Calculated properties

According to WC, Sc<sub>4</sub>PtZnAlGa (R3m) has a density of states within about 0.2 eV of the Fermi energy of 0.560 states/eV per atom.

According to TASK, Re2SnS6 (P3m1) has a density of states within about 0.2 eV of the Fermi energy of 0.394 states/eV per atom.

At the BLYP level, IrNiPd4 (#38) shows a density of states within about 0.2 eV of the Fermi energy of 1.826 states/eV per atom, a degree of spin polarisation around E<sub>F</sub> of -37.25 % and a max. atomic spin moment m<sub>s</sub> of 0.934 μ_B.

At the HSE06 level, ZrIr<sub>2</sub>Co (P4/mmm) (under biaxial strain of -3.6% in the (100) plane, other dimensions fixed) shows a density of states within about 0.2 eV of the Fermi energy of 0.431 states/eV per atom, a mean magnitude of the group velocity on the Fermi surface of 6.378 10⁵ m/s, an elastic strain energy of 80.02 meV atom⁻¹ and a mean in-plane stress σ<sub>∥</sub> (positive = tensile) of -27.08 GPa.

According to LDA (VWN), ZrIrNiSn (R3m) (+1.2% uniaxial deformation along [11-20]) has a density of states within about 0.2 eV of the Fermi energy of 0.767 states/eV per atom and a mean magnitude of the group velocity on the Fermi surface of 3.062 10⁵ m/s.

At the PBEsol level, MgAuP (P6<sub>3</sub>/mmc) (pressure: 12 GPa) shows a density of states within about 0.2 eV of the Fermi energy of 0.141 states/eV per atom.

According to PBEsol, Ni<sub>4</sub>IrCu<sub>2</sub> (C2/m) has a density of states within about 0.2 eV of the Fermi energy of 1.424 states/eV per atom, a G<sub>VRH</sub> of 96.02 GPa, an aggregate Young's modulus Y (VRH) of 253.0 GPa, a ν<sub>H</sub> of 0.317, a longitudinal sound speed in the polycrystalline material of 5.533 km/s and an aggregate shear-wave velocity V<sub>S</sub> of 2.862 km/s.

At the HISS+SOC level, B2 ruthenium aluminide (ε<sub>biax</sub> = +0.8% in the (110) plane) shows a density of states within about 0.2 eV of the Fermi energy of 0.567 states/eV per atom, a mean magnitude of the group velocity on the Fermi surface of 6.850 10⁵ m/s, an elastic strain energy of 2.239 meV atom⁻¹ and a mean in-plane stress σ<sub>∥</sub> (positive = tensile) of 3.424 GPa.